Calculated properties

When an In atom (neighbours O at 2.10, 2.21, 2.27, 2.27, 2.27 and 2.43 Å; H at 2.31 Å; nearest metal Zn at 3.01 Å; 2.31 Å from the defect) at an O vacancy with one H 4.1 Å away (charge 0; as H on metal; the missing O was bonded to 2 In and 1 Zn; the metals nearest to the vacant site are In at 1.8 Å, In at 1.9 Å, Zn at 2.2 Å, Zn at 2.5 Å and In at 3.5 Å) in underdense amorphous InGaZnO4 of density 5.24 g/cm³ is calculated with HSE06 on r2SCAN geometries (remark: a learned potential made the glass; this form is never the stable one in HSE06), the net s spin on the atom (in its PAW sphere) is 0.006 electrons, the net p spin on the atom (in its PAW sphere) is 0.003 electrons and the net d spin on the atom (in its PAW sphere) is 0.001 electrons.